La4Ag3Zn (#123) was studied in r2SCAN, where its NN La–Zn separation equals 3.24 angstrom and its NN La–Ag separation equals 3.30 angstrom.

Ba2NiPt3Sn4 (#115) was studied in r2SCAN, where its unsigned quadrupole coupling constant (QCC) of Ni equals 1.60 MHz and its highest Ni NQR frequency equals 0.799 MHz.

Within r²SCAN with spin–orbit coupling, ZrTiO4 (Cmmm) is found to have a valence-band spin splitting of 0.00 meV, a valence-band spin-splitting strength αv of 0.00 eV Å, an energy separation of the spin-split conduction bands of 0.00 meV and a spin-splitting strength α in the conduction band of 0.00 eV Å.

AuAsTe (Cm) was studied in r²SCAN+rVV10, where its density of states at the Fermi energy including spin-orbit interaction equals 0.32 per eV per atom.